Calculated properties

Al₃Au₇La₂ (space group P2/m) by HSE06 hybrid DFT -> density of states within about 0.4 eV of the Fermi level 0.379 states/eV per atom
AlV₂C MAX phase (space group P6₃/mmc), Pd on the Al site, 1 in 8 by r2SCAN+rVV10 -> density of states within about 0.4 eV of the Fermi level 0.586 states/eV per atom
Cr₆TiP₄ (space group P6̄m2) by WC -> density of states within about 0.4 eV of the Fermi level 1.041 states/eV per atom
La2Zn3MnGe4 (space group P-4m2), neutral Mn interstitial, 30-atom cell by r2SCAN+rVV10 -> density of states within about 0.4 eV of the Fermi level 0.347 states/eV per atom, spin polarisation near the Fermi level -29.80 %, net spin moment of the cell 13.66 μB, largest spin moment on one atom 3.939 μB
IrCrTi₂ (space group Fm3̄m), vanadium on the Cr site, 12.5% V by HLE17 (remark: doubtful) -> density of states within about 0.4 eV of the Fermi level 0.839 states/eV per atom, spin polarisation near the Fermi level -48.99 %, net spin moment of the cell 9.409 μB, largest spin moment on one atom 3.398 μB
NiTeO (space group P4/nmm) by AM05 -> density of states within about 0.4 eV of the Fermi level 0.723 states/eV per atom
CaYNi2As2 (space group P63/mmc), neutral Ca-on-As antisite, 36-atom cell by DFT (PBEsol) -> density of states within about 0.4 eV of the Fermi level 0.517 states/eV per atom
ZrCo₂Si₂ (space group I4/mmm) by WC -> density of states within about 0.4 eV of the Fermi level 0.581 states/eV per atom